| crystal | symmetry | theory | result |
|---|---|---|---|
| ordered Hf₀.₅Zr₀.₅Ru | P4/mmm | DFT-r2SCAN | field gradient Vzz (Hf) -0.53 ×10²¹ V/m²; field gradient's asymmetry (Hf) 0.00; quadrupole coupling size (Hf) 43.5 MHz; highest NQR line (Hf) 9.33 MHz; field gradient Vzz (Zr) 0.33 ×10²¹ V/m²; field gradient's asymmetry (Zr) 0.00 |
| Sc₅Pd₂As | I4/mcm | DFT-r2SCAN | nearest neighbours (Sc–Pd) 2.65 Å; nearest neighbours (Sc–As) 2.90 Å |
| Y5Co19 | R-3m | DFT-r2SCAN | mean Bader basin volume (Y) 14.4 Å³; mean Bader basin volume (Co) 14.2 Å³ |
| Rb₄RhO₄ | I4/m | r2SCAN shifted to the HSE06 gap | refractive index at 589 nm (across c) 2.15; refractive index at 589 nm (along c) 1.73 |